GGA-PBEsol run on HfNb3Se5O3 (space group Pmm2) finished: calculated energy gap = 0.00 eV